First-principles data

Formula & Symmetry & Case & Functional & Remark & Result \\
\hline
polar orthorhombic ZrO2 & - & interstitial Ni (Ni_i) & r2SCAN with HSE06 band edges & further charges may be stable & transition level above valence band (+4/+3) 0.82 eV; transition level below conduction band (+4/+3) 4.67 eV; transition level above valence band (+3/+2) 1.25 eV; transition level below conduction band (+3/+2) 4.25 eV; transition level above valence band (+2/+1) 2.49 eV; transition level below conduction band (+2/+1) 3.00 eV \\
triclinic Cu3Ag3P2S8 & P1 & native Ag interstitial (Ag_i) & r2SCAN with HSE06 band edges & further charges may be stable & transition level above valence band (+1/-1) 1.89 eV; transition level below conduction band (+1/-1) 0.45 eV \\